Within PBEsol, InAlSe2 (space group Cc) is found to have a unit-cell parameter a of 9.690 Å, a length of lattice vector b of 8.685 Å, a c-axis length of 6.434 Å, a calculated density of 4.827 g cm⁻³, a mean nearest-neighbor separation of 2.538 Å and a lattice parameter β (conventional cell) of 130.4 deg. Within r²SCAN, MgHf2Pd9 (space group P4/mmm) is found to have a unit-cell parameter a of 3.975 Å and a c-axis length of 11.86 Å.